Q: What does PET-OMat-S (machine-learned potential) give for InHgBi2As2 (Pm, monoclinic)?
A: The V/N is 28.6 Å³ per atom.

Q: What does DFT-r2SCAN give for Y2AlInO6 (Cm) (-3% biaxial strain in the (100) plane)?
A: The V/N is 12.4 Å³ per atom.